Computed values

compound  symmetry  case  method  WF [eV]
Ti6CN2  P42/mnm, #136  (001) surface, 9.1 Å film  r²SCAN+D3(BJ)-ATM  3.03
HfNb2Mo  P4/mmm  (110) surface, 4.6 Å film  r2SCAN  4.35
YScSb  P4/nmm, #129  (100) surface, 4.3 Å film  r²SCAN+SOC  3.41
CuAl4  I4/mmm, #139  (110) surface, 8.0 Å film  r²SCAN+rVV10  4.50
Sc2PdCuAl4  Amm2  (010) surface, 10.3 Å film  HSE06  4.25
NpS  Fm-3m, #225  (001) surface, 10.8 Å film  PBEsol+D4  2.97
Ru2PtAl3  P4/mmm, #123  (101) surface, 11.4 Å film  PBEsol  4.00
PtPd8Sn2  Immm, #71  (001) surface, 5.9 Å film  r2SCAN  4.86